Simulation summary

## tetragonal SrCo4Ga8 (I4/mmm, #139)
r²SCAN results
Sr 4d partial density of states at the Fermi level per eV per Sr atom: 0.26
Co 3d partial density of states at the Fermi level per eV per Co atom: 0.79
Ga 4s partial density of states at the Fermi level per eV per Ga atom: 0.050
Ga 4p partial density of states at the Fermi level per eV per Ga atom: 0.17

## monoclinic NH4BAsO4F (Cc, #9)
r2SCAN+rVV10 results
G: 25.8 GPa
Young's modulus: 64.2 GPa
Poisson's ratio ν: 0.24
mass density: 2.80 g/cm3
bulk modulus B: 39.1 GPa
elastic anisotropy index Aᵁ: 0.50

## C8H17ClF2N3O2P (P-1)
r2SCAN+rVV10 results
O 2p electron count per atom (filled states): 4.8
O 2p-band center vs. VBM (occupied states): -2.68 eV
N 2p electron count per atom (filled states): 4.1
N 2p-band center vs. VBM (occupied states): -4.41 eV
Cl 3p electron count per atom (filled states): 5.0
Cl 3p-band center vs. VBM (occupied states): -2.80 eV

## Cu12As4S13 (I-43m)
r²SCAN results
mass density: 4.70 g/cm3
measured: density = 4.642 g/cm³ (tetrahedrite, 298 K, X-ray diffraction)